With PET-OMAD-S (machine-learned potential), we obtain for a neutral Pt antisite on the Se site (PtSe) (site 5 of 6) in HfPtSe6Zr [P3m1] (36-atom supercell, referenced to the pure elements) (remark: doubtful: it includes the strain energy of another functional's geometry) an E_f of 1.9 eV.
Measurements on CeO2 (Fm-3m) find a = 5.411 Å (fluorite, powder, after six TPR/OSC redox cycles, XRD). Calculations on fluorite cerium(IV) oxide with DFT-r2SCAN yield a lattice constant a of 5.437 Å.
Measurements on bulk SnS2 (berndtite, P-3m1) find a band gap of 2.1 eV. With DFT-HSE06, we obtain for a (110) slab of tin(IV) sulfide (SnS2) [I-42d] (10.1 Å thick film) a calculated E_g of 2.7 eV.
Calculations on K2Cu4Nb2TeSe7 [P1] (close pair) with DFT-HSE06 yield a calculated largest eigenvalue gap in the neighborhood of the Fermi level of 2.189 eV, a calculated ε(lowest unoccupied) − ε(highest occupied) of 2.189 eV and an E(pair) − E(isolated defects) of -0.033 eV.
With rVV10, we obtain for Se10Sn4V [C2/m] an E_form of -0.3 eV/atom.
With DFT-HSE06, we obtain for Te at the Se position (TeSe) (next to 1 Cd and 3 Hg) in Cd2HgSSe2 [P3m1] (1 out of 8) a ΔE_sub of 0.3 eV.
Calculations on a 2D form of Pt3S8Sn [P2/m] (3-layer stack) with HSE06+D3 yield an E_vac − E_CBM of 4.5 eV.
With DFT-r2SCAN, we obtain for a neutral Se-on-Br antisite in a sheet of PtSe2Br2 (20-atom cell, from the pure elements) an E_f of 1.4 eV.
Calculations on a (100) slab of SbTaTi [I4/mmm] (4.0 Å thick film) with DFT-HSE06 yield a density of electronic states g(E) within roughly 0.2 eV on either side of the Fermi level of 0.893 states/eV per atom.
With rev-vdW-DF2, we obtain for C2Fe4GeSc2Si [Amm2] a density of electronic states g(E) within roughly 0.4 eV on either side of the Fermi level of 0.880 states/eV per atom.
Calculations on Ag at the Na position (AgNa) in Ba3BiNaO6 [R-3c] (1 out of 4) with DD-r2SCANH yield a calculated largest eigenvalue gap in the neighborhood of the Fermi level of 3.956 eV and a calculated ε(lowest unoccupied) − ε(highest occupied) of 3.956 eV.
Calculations on a 2D form of strontium iodide (SrI2) [R-3m] (1 monolayer) with DFT (LDA) yield a m_e* of 0.57 m_e.